## hafnium zirconate (No. 2), carbon interstitial defect, an ordered alloy
DD-RSH-CAM results
distance between C and its nearest neighbor O in the -2 charge state: 1.38 Å